Simulation summary

a-In-Hf-O (In:Hf = 5:1) containing an H_i defect (155-atom supercell, sample 1) was studied in r2SCAN (remark: a learned potential made the glass; not checked against measurements), where its mean energy over all O sites, relative to the most stable form found (charge +1) equals 1.00 eV and its standard deviation of the energy over all O sites (charge +1) equals 0.33 eV.